{"formula": "CsCl-type FeCo", "xc": "PBE", "maximum local spin moment [μB]": 2.720, "observed": "ordered moment 3 μB (B2, for Fe, ordered alloy, approximate value, polarised neutron diffraction)"}
{"formula": "ordered CrI2.5Br0.5", "case": "ultrathin sheet", "xc": "vdW-DF2", "maximum local spin moment [μB]": 2.943}